| formula | space group | case | functional | remark | result |
|---|---|---|---|---|---|
| clean Si0.25Ge0.75(001)-2×1 | - | band of the bend of SiH bonded to two Ge and Si (2 modes per cell) at the reacting site after the step SiH4(g) → SiH3* + H* (at the two atoms of one dimer (bare Si and bare Si)), slab model with a cell area of 2.5 nm² | r²SCAN+rVV10 | not checked against measurements; this method's intensities are noisy on Si and Ge, and weak ones by twofold or more; the product may have lower forms | surface-normal component of the infrared intensity per cell 0.1 km/mol |
| amorphous SiC:H dielectric whose H atomic fraction is 42% (represented by Si₄₀C₄₄H₆₀) | - | one HF molecule, most stable site in a single supercell, center 2.5 Å from the nearest unperturbed host atom, shortest guest–host distance d(H–C) = 1.87 Å, static | r²SCAN+rVV10 | the glass is a bond-switching model | maximum guest harmonic frequency in the frozen-host approximation 3370 cm-1; 2nd highest harmonic vibrational wavenumber of the guest in the rigid glass 690 cm-1; ω_harm of the guest (3rd highest mode, fixed host) 630 cm-1; 4th highest harmonic eigenfrequency of the guest with the glass immobilised 190 cm-1; 5th highest harmonic eigenfrequency of the guest with the glass immobilised 100 cm-1; 6th highest harmonic eigenfrequency of the guest with the glass immobilised 60 cm-1 |
| germanium (100) surface, initially bare with p(2×2) buckled dimers, with 12.5 × 10¹⁴ Cl atoms/cm² adsorbed | - | in-plane supercell area: 1.28 nm2 | r²SCAN+rVV10 | a rebuilt layer, which a real surface needn't reach; from a provisional projection | ICOHP_avg,before of retained Ge–Ge back bonds for surface Ge that ends up bonded to 1 added Cl -4.83 eV; mean ICOHP of the intact Ge–Ge back bonds after modification, for surface Ge bonded to 1 added Cl -5.11 eV |
| bare Mo(110) surface | - | reaction [CH3O3S]* + MoCl5 → Cl* + [CH3O3S]MoCl4* at a full inhibitor layer of methanesulfonic acid (bound by MeSO3H → CH3SO3* + ½ H2; 5.9 per nm²), 1.54 nm² supercell, gas pressure 10 Pa | transition-state theory on optB88-vdW//r²SCAN+rVV10 | not checked against measurements; each molecule is taken to wait as the bound ion; from a constrained structure, not a true saddle; includes a rearrangement of the surface; the adsorbed precursor is ionized, so this holds only at about one per cell; the top may be a constrained point on the way into the layer; with estimated vibrations | Arrhenius activation energy of the surface reaction starting from the adsorbed state at 400 °C 1.36 eV; log10 of the rate constant from the adsorbed state in s⁻¹ at 400 °C 1.8; log10 of the forward turnover frequency in s⁻¹ at 400 °C, neglecting the reverse reaction -1.6 |
| Ni(Me-amd)2 adsorbed on Ni(111) | - | Me-amd: N,N'-dimethylacetamidinate | rev-vdW-DF2 | - | minimum Ni-Ni bond length between adsorbate and surface 2.50 Å; closest N(ads)–Ni(surf) contact 1.94 Å; closest C(ads)–Ni(surf) contact 2.02 Å; longest Ni–N bond in the adsorbed species 1.95 Å; longest C–N bond in the adsorbed species 1.47 Å; C-C bond length of the adsorbed species 1.51 Å |
| Σ13 (320)[001] symmetric tilt grain boundary in diamond-cubic C | - | - | GGA-PBEsol | not checked against measurements | ideal work of separation 8.35 J/m2 |
| TS of SiCl₃(CH₂CH₂CH₃) + SiF(OH)(OSiH₃)₂ → SiCl₂(CH₂CH₂CH₃)(OSiF(OSiH₃)₂) + HCl (gas phase) | - | singlet path; second reactant: a molecular model of a silanol beside a fluoride; surface modeled: silica | ωB97X-D3(BJ) | - | r_H–Cl (forming bond) 1.73 Å; Mayer bond order of the developing hydrogen–chlorine bond 0.36 |
| the bcc W(110) / 12.3 N atoms per nm² / bcc W(110) junction | - | listed from the bottom up, close-packed rows parallel | LAK + Landauer transport | the same calculation in r2SCAN missed its lab check on sharp joins of pure metals; an idealized interface | area-normalized resistance 1.42 fΩ m²; R̄ 49.8 %; specific Landauer conductance (per unit area) 0.3499 ×10¹⁵ S/m² |
| 4H-SiC | P63mc | interstitial N, in its lowest form at each charge | DD-r²SCAN | not checked against measurements | charge-state transition level (0/+1) referenced to the VBM 0.93 eV; linear pressure coefficient of ε(+1/0) − E_VBM 6 meV/GPa; linear pressure coefficient of E_CBM − ε(+1/0) -3 meV/GPa |
| amorphous HfO2 with 6.7 OH per nm² | - | H2O adsorbed on a full inhibitor layer of trimethoxy(propyl)silane (bound by Si(nPr)(OMe)3 + H* → SiC5H13O2* + CH4O; 2.5 per nm²), 1.19 nm² cell | ωB97M-V//r²SCAN+rVV10 | r2SCAN+rVV10 missed its lab check on layers' densities and losses; one patch of a glass that a learned potential made | adsorption energy of the intact molecule, negative when bound -0.72 eV |
| t-Hf₀.₅Zr₀.₅O₂:Pb (P42/nmc) with 3.12% Pb on the cation sublattice and 1.56% charge-compensating V_O on the O sublattice | - | unstressed, disorder represented by a single Zr₁₆Hf₁₅PbO₆₃ quasirandom cell | r²SCAN+rVV10 | - | volume per cation site 33.55 Å³ |
| CO adsorbed on Ru(0001) precovered with 5.9 O per nm² | - | 1.02 nm² cell | rev-vdW-DF2 | - | Bader charge on the adsorbate (net) -0.16 e; work-function difference between the surface with and without the adsorbate 0.13 eV; highest adsorbate normal-mode frequency (harmonic approximation) 1987 cm-1 |
| interstitial F at the coincidence interface of C54 TiSi2(001) with Ta-terminated WC-type TaN(0001) | - | solute density one per 1.38 nm², 7:19 coincidence cell, 4.2° rotation, TaN strained by -1.2% and -1.8%, cell setting with a shortest and c longest | RPBE | the same calculation in r2SCAN missed its lab check; an idealized interface, with no sites tried inside the TaN; the conductor would break within itself first | Δ(2γ_int) per solute atom in the Rice-Wang model, solute on the TaN fracture surface (negative = embrittling) -2.15 eV |
| LaSi2 | I41/amd | interstitial La | RPBE + dilute-defect thermodynamics | not checked against measurements; may not be converged with the cell's size | effective E_f of the defect in stoichiometric material at low T 6.80 eV |
| a shorted capacitor of wurtzite Al0.67Sc0.33N (0001) between Hf-ended HfN(111) electrodes | - | 8 cation planes thick, ordered alloy with zigzag chains of the rarer cation, rock-salt HfN strained to fit the film, abrupt single-domain model | r²SCAN+rVV10 | not checked against measurements | out-of-plane strain at the film center relative to bulk with the same in-plane lattice parameters -0.2 %; mean out-of-plane polar shift between the cation and anion sublattices in the bulk 0.50 Å |
| SiO₂ on unstrained Si₀.₇₅Ge₀.₂₅(001) | - | Si atom (bonded to 1 O at 1.68 Å, 2 Ge at 2.38 to 2.41 Å and 1 Si at 2.42 Å; 1.3 Å into the Si0.75Ge0.25 from the interface) in a stack | PBEsol ΔSCF on HSE06 geometries | atoms' shifts narrowly missed their lab check; one small model of the interface; the alloy is an ordered stand-in; the frozen core made Si's shifts 12% too large in test molecules | Si 2p chemical shift from the average binding energy in the bulk-like region of the Si₀.₇₅Ge₀.₂₅ 0.82 eV; initial-state Si 2p CLS (vs. Si₀.₇₅Ge₀.₂₅ interior average) 0.60 eV; ΔBE(Si 2p) from final-state screening (vs. Si₀.₇₅Ge₀.₂₅ interior average) 0.22 eV |